Simulation summary

r2SCAN+U + SOC predicts that hole carriers in 2H-barium nickelate has a Seebeck coefficient at 900 K (doping 1e+18 per cm³) of 886 μV/K, a Seebeck coefficient at 900 K (doping 1e+19 per cm³) of 688 μV/K, a Seebeck coefficient at 900 K (doping 1e+20 per cm³) of 489 μV/K and a Seebeck coefficient at 900 K (doping 1e+21 per cm³) of 293 μV/K. DFT (r2SCAN) predicts that CsXeF7 (caesium heptafluoroxenate) (space group P2_13, cubic) has a mean on site force constant (Cs) of 25 N/m, a mean on site force constant (Xe) of 701 N/m and a mean on site force constant (F) of 109 N/m. DFT (r2SCAN) predicts that LiAl(PO4)(OH) (space group P-1) has a rms displacement at 298 K (O, a) of 0.072 Å, a rms displacement at 298 K (O, b) of 0.074 Å and a rms displacement at 298 K (O, c) of 0.077 Å. DFT (r2SCAN) gives LaMgCuP2 (lanthanum magnesium copper phosphide) (space group P3m1, trigonal) a strongest infrared line of 329 cm-1, a strongest infrared line's intensity of 807 km/mol, a total infrared intensity of 2731 km/mol and a highest polar longitudinal frequency of 403 cm-1. DFT (r2SCAN) gives Ca2InGaO5 (space group Cmc21) (remark: signs depend on the cell's orientation) a second-harmonic coefficient (d32) of -2.22 pm/V, a second-harmonic coefficient (d33) of 0.67 pm/V and a second-harmonic coefficient (d31) of 0.42 pm/V. r2SCAN and r2SCAN+rVV10 gives BiInS3 (space group P21/m) an electronic permittivity of 8.96, an ionic permittivity of 26.1, a refractive index of 2.99, a birefringence of 0.533, a reflectance below the gap of 0.249 and an electronic polarisability of 21.5 Å³ per formula unit. DFT (r2SCAN) gives BaSbF7 (space group P-1, triclinic) an isochoric specific heat at 298 K of 0.477 J/(g K). DFT (r2SCAN) predicts that Mo3Al8 intermetallic (space group C2/m, monoclinic) has a mean on site force constant (Mo) of 262 N/m and a mean on site force constant (Al) of 154 N/m. r2SCAN+rVV10 gives Cu2MgSnTe4 (copper magnesium tin telluride) (space group I-42m, tetragonal) (at a temperature of 300 K) a lattice thermal conductivity of 5.9 W/(m K), an isotopically pure lattice thermal conductivity of 6.0 W/(m K), a lattice thermal conductivity in 100 nm grains of 2.9 W/(m K), a lattice thermal diffusivity of 4.4 mm²/s, an isochoric heat capacity of 1.35 MJ/(m³ K) and a heat capacity weighted anharmonic linewidth percent of frequency of 1.5. DFT (r2SCAN) gives Bi2(SeO3)3 (bismuth selenite) (space group P2_1/c, monoclinic) a static dielectric constant of 20.3. r2SCAN + SOC gives hole carriers in ScBaSe2F (space group P4/mmm, tetragonal) a Seebeck coefficient at 900 K (doping 1e+18 per cm³) of 613 μV/K, a Seebeck coefficient at 900 K (doping 1e+19 per cm³) of 417 μV/K, a Seebeck coefficient at 900 K (doping 1e+20 per cm³) of 238 μV/K and a Seebeck coefficient at 900 K (doping 1e+21 per cm³) of 129 μV/K. HSE06 + SOC predicts that WAlB (tungsten aluminum boride) (space group Cmcm, orthorhombic) has a undoped Seebeck coefficient (c, 300 K) of -13 μV/K, a undoped Seebeck coefficient (c, 600 K) of -19 μV/K and a undoped Seebeck coefficient (c, 900 K) of -21 μV/K. r2SCAN+rVV10 gives HgSnS (space group P3m1) a formation energy of -0.21 eV per atom. HSE06 + SOC gives electrons in the conduction band of AgRhS2O8 (space group C2/m, monoclinic) a Seebeck coefficient at 300 K (doping 1e+18 per cm³) of -720 μV/K, a Seebeck coefficient at 300 K (doping 1e+19 per cm³) of -521 μV/K, a Seebeck coefficient at 300 K (doping 1e+20 per cm³) of -324 μV/K and a Seebeck coefficient at 300 K (doping 1e+21 per cm³) of -132 μV/K. r2SCAN+rVV10 predicts that Cs3Sr2PaS6 (space group C2/m) has a rms displacement at 298 K (Cs, a) of 0.152 Å, a rms displacement at 298 K (Cs, b) of 0.144 Å, a rms displacement at 298 K (Cs, c) of 0.127 Å, a rms displacement at 298 K (Sr, a) of 0.096 Å, a rms displacement at 298 K (Sr, b) of 0.096 Å and a rms displacement at 298 K (Sr, c) of 0.112 Å. r2SCAN + SOC gives electrons in the conduction band of Rb2SrCr2O8 (rubidium strontium chromium oxide) (space group R-3m, rhombohedral) a Seebeck coefficient at 300 K (doping 1e+18 per cm³) of -733 μV/K, a Seebeck coefficient at 300 K (doping 1e+19 per cm³) of -534 μV/K, a Seebeck coefficient at 300 K (doping 1e+20 per cm³) of -337 μV/K and a Seebeck coefficient at 300 K (doping 1e+21 per cm³) of -147 μV/K.